## Al₃As₂Sb (P1, triclinic)
DFT (PBEsol) results
lattice parameter a: 4.134 Å
unit-cell edge length b: 7.156 Å
lattice parameter c: 10.92 Å

## Ge₃Bi₂S₆ (Cm, monoclinic), S-site Cl (ClS) (site 3 of 6), 1 in 18
hybrid DFT (HSE06) results
D(E) averaged from about 0.4 eV below to about 0.4 eV above EF: 0.144 states/eV per atom